DFT results

With r2SCAN+D3(BJ), we obtain for the neutral Ti vacancy (V_Ti) (site 2 of 3) in HfNbTi₃C₅ (hafnium niobium titanium carbide) (space group I4mm, tetragonal) (calculated in a cell of 50 atoms) a density of states within about 0.4 eV of the Fermi level of 0.229 states/eV per atom. With r2SCAN+rVV10, we obtain for the (001) surface of Ti3Ga2N (space group P4132) (5.1 Å film) a density of states within about 0.2 eV of the Fermi level of 0.776 states/eV per atom. With r2SCAN+D3(BJ), we obtain for Ga replacing Zn (Ga_Zn) in ordered Cd₀.₅Zn₀.₅I₂ (space group P4̄m2, tetragonal) (1/4 substitution) (remark: doubtful: the moment doesn't fit the electron count, so bands are partly filled on this k-mesh) a net spin moment of the cell of 0.778 μB and a largest spin moment on one atom of 0.229 μB. Calculations on intermetallic BaRhAg₂In₄ (space group R3̄m, rhombohedral) with r2SCAN+SOC (remark: doubtful: it includes the strain energy of another functional's geometry) yield a formation energy of -0.33 eV per atom. Calculations on the (110) surface of NaLi2Sb (space group Fm-3m) (7.2 Å film) with r2SCAN+rVV10 yield an electron affinity of 3.24 eV. Calculations on Ga replacing Ni (Ga_Ni) (11-fold site) in dinickel germanide (space group P6₃/mmc, hexagonal) (1/24 substitution) with GGA-PBEsol yield a substitution energy of 1.42 eV. With r2SCAN meta-GGA, we obtain for ordered Cu₂Zn₀.₅Hg₀.₅GeSSe₃ (space group Cm, monoclinic) a mean distance from Hg to its 4 nearest neighbours of 2.633 Å and a mean distance from Zn to its 4 nearest neighbours of 2.474 Å. With PET-OMat-S (machine-learned potential), we obtain for intermetallic Hf₂Pd₃Ag (space group P4mm, tetragonal) a formation energy of -0.68 eV per atom. With HSE06 hybrid DFT, we obtain for the (11-20) surface of LaYO2 (space group R-3m) (13.4 Å film) a calculated band gap of 0.00 eV. With r2SCAN meta-GGA, we obtain for a neutral Yb vacancy in YbBi2O4I (space group P4/mmm) (32-atom cell, from the pure elements) a formation energy of 12.13 eV. With HSE06 hybrid DFT, we obtain for the potassium fluoride(110) surface (space group Pm3̄m, cubic) (slab thickness = 13.5 Å) an electron affinity of 0.56 eV. With GGA-PBEsol, we obtain for Tl₄ZrTe₄ (thallium zirconium telluride) (space group C2/m, monoclinic) (remark: without LO-TO splitting) a highest zone-center phonon frequency of 155 cm⁻¹. Calculations on Na replacing Rb (Na_Rb) in rubidium hexafluorohafnate (space group P3̄m1, trigonal) (1/6 substitution) with GGA-PBEsol yield a substitution energy of 0.69 eV. With GGA-PBEsol, we obtain for the neutral In vacancy (V_In) (site 3 of 3) in ordered InAs₀.₄Sb₀.₆ (space group C2/m, monoclinic) (vs. pure elements, 30 atoms/cell) a formation energy of 0.66 eV. With r2SCAN+SOC, we obtain for the (100) surface of LuAgTe₂ (lutetium silver telluride) (space group P4̄2₁m, tetragonal) (slab thickness = 6.9 Å) (remark: doubtful: it includes the strain energy of another functional's geometry) a surface energy of 0.39 J/m². Calculations on a neutral H interstitial (Hᵢ) in Fr₂MgH₄ (francium magnesium hydride) (space group I4/mmm, tetragonal) (vs. pure elements, 35 atoms/cell) with GGA-PBEsol yield a formation energy of 2.28 eV. With optB88-vdW, we obtain for the neutral Au vacancy (V_Au) in MgAu₂O₄ (magnesium gold oxide) (space group C2/c, monoclinic) (vs. pure elements, 28 atoms/cell) (remark: doubtful: it includes the strain energy of another functional's geometry) a formation energy of 3.31 eV. With HLE16, we obtain for the (11-20) surface of InAl3As4 (space group P3m1) (10.2 Å film) an electron affinity of 4.47 eV. Calculations on the intermetallic Y₂PdAuAl₄(010) surface (space group Amm2, orthorhombic) (slab thickness = 4.3 Å) with GGA-PBEsol yield a work function of 4.05 eV. With vdW-DF, we obtain for the gallium monoxide(001) surface (space group P4₁2₁2, tetragonal) (slab thickness = 6.7 Å) (remark: doubtful: it includes the strain energy of another functional's geometry) a surface energy of 1.32 J/m². With r2SCAN meta-GGA, we obtain for Zn substituting for Si in SiN2 (space group Pa-3) (1 in 16) a net spin moment of the cell of 2 μB and a largest spin moment on one atom of 0.212 μB. With r2SCAN meta-GGA, we obtain for a neutral Sr-on-Ba antisite in Ba2SrAg6 (space group P-31m) (27-atom cell) a mean outward shift of the defect site's first shell of neighbours of -0.063 Å and a largest shift of a host atom of 0.101 Å. With HSE06 hybrid DFT, we obtain for neutral Rh on the Al site (Rh_Al) (next to 6 Al, 3 Co, 1 Cu and 1 Rh) in intermetallic RhCoCu₂Al₆ (space group P3m1, trigonal) (vs. pure elements, 30 atoms/cell) (remark: doubtful: it includes the strain energy of another functional's geometry) a formation energy of 1.04 eV. Calculations on BaAg2Sb2 (space group P4/nmm) with GGA-PBEsol yield a lowest optical phonon at the zone centre (negative if imaginary) of 19.22 cm⁻¹. With GGA-PBEsol, we obtain for the (110) surface of ScZrP₂ (scandium zirconium phosphide) (space group P4/mmm, tetragonal) (slab thickness = 7.9 Å) a work function of 3.77 eV. With HSE06 hybrid DFT, we obtain for Sb substituting for Se (site 2 of 2) in Pb2SSe (space group Pmmm) (1 in 6) a calculated gap between filled and empty levels of 0.000 eV. Calculations on the ordered Ta₀.₅Nb₀.₅Mo(110) surface (space group P4/mmm, tetragonal) (slab thickness = 6.8 Å) with r2SCAN meta-GGA yield a density of states within about 0.2 eV of the Fermi level of 1.065 states/eV per atom. Calculations on Cd replacing Ag (Cd_Ag) (site 1 of 3) in intermetallic Ti₂Co₅Ag₃ (space group P3m1, trigonal) (doped with 11.1% cadmium) with PBEsol+DMFT yield a largest lasting moment of a d shell in the paramagnet of 1.351 μB and a largest instantaneous moment of a d shell of 1.766 μB. Calculations on Bi replacing Hg (Bi_Hg) in stannite-type Cu₂HgSiTe₄ (1/5 substitution) with rev-vdW-DF2 (remark: doubtful: it includes the strain energy of another functional's geometry) yield a substitution energy of 0.90 eV. With DD-r2SCANH, we obtain for the neutral H interstitial (Hᵢ) in SrCa₂CuF₈ (strontium calcium copper fluoride) (space group P1̄, triclinic) (calculated in a cell of 36 atoms) (remark: doubtful: the cell's symmetry or starting geometry may have kept it from a lower structure) a calculated gap between filled and empty levels of 1.293 eV. With GGA-PBEsol, we obtain for the intermetallic Co₂PtNi₂(001) surface (space group C2/m, monoclinic) (slab thickness = 12.1 Å) a calculated band gap of 0.00 eV. With HSE06 hybrid DFT, we obtain for dititanium carbide (space group I4₁/amd, tetragonal) a density of states within about 0.4 eV of the Fermi level of 0.315 states/eV per atom.